| Compound | Symmetry | System | Method | Remark | Result | lab value |
|---|---|---|---|---|---|---|
| Hf2CdN | Cmcm | - | r2SCAN | - | E_form -1.01 eV atom⁻¹ | - |
| K2AuSb | Cmcm | - | AMSET without the carriers' screening of phonons (r2SCAN's bands fitted to HSE06's, with spin-orbit coupling) | - | electron mobility at 600 K (AMSET) 18 cm²/(V s); maximum n-type power factor at 600 K (AMSET) 4.8 μW/(cm K²); Seebeck coefficient calculated with AMSET at 600 K and an electron concentration of 10¹⁹ cm⁻³ -302 uV/K; maximum figure of merit zT under electron doping at 600 K using an assumed lattice thermal conductivity 0.22; AMSET-calculated n-type mobility at 600 K along the axis with the second-highest mobility 8 cm²/(V s); polar optical phonon scattering rate of electrons in the pure crystal at 600 K 238.0 per ps | - |
| Y7In3N2 | I4/mmm | - | PBEsol | - | V/N 23.4 Å³ per atom | - |
| Li2MnSnO4 | Pc | - | r2SCAN, with HSE06's ε∞ | - | static εr 7.4 | - |
| BaCu2O2 | I4_1/amd | - | HSE06 | with a line 93% as strong at 557 cm⁻¹ | ν (strongest IR line, HSE06) 607 cm⁻¹ | - |
| B4 MgSe | - | temperature: 300 | HSE06 | - | κL along the highest-κL direction (BTE, HSE06, 300 K) 26.36 W/m·K; κL,avg (300 K, isotopically pure, BTE, HSE06) 25.82 W/m·K; 4ph share of the total scattering rate of heat-carrying phonons at 300 K (HSE06 phonon BTE) 18.0 %; phonon mean free path at 50% cumulative lattice thermal conductivity at 300 K (BTE, HSE06) 85.3 nm; κph(300 K) along a from HSE06 Boltzmann transport calculations 22.23 W/m·K; κph,b (300 K, HSE06 BTE) 22.23 W/m·K | - |
| CuAlTeS | Cc | - | perturbation theory (r2SCAN) | - | ε_inf specified in the AMSET settings 7.5 | - |
| La3ScO6 | Ia-3 | - | r2SCAN | - | E_form -3.64 eV atom⁻¹ | - |
| SrGeF6 | R-3 | - | r2SCAN+rVV10 | - | theoretical density 4.05 g/cm³; E_hull (compound itself excluded from the hull) 40 meV atom⁻¹; atomisation energy per atom 4.76 eV atom⁻¹ | - |
| BaCu2Ge | Pmmn | - | r2SCAN | - | bulk elastic modulus 58 GPa | - |
| TiW7 | P4/mmm | (100) surface | r2SCAN | - | surface energy γ 3.38 J/m^2 | - |
| alpha-Zr | P6_3/mmc | (11-22) surface | r2SCAN | - | surface energy γ 1.88 J/m^2 | Zr (α (hcp), P63/mmc): mean surface energy 1.9 J/m² |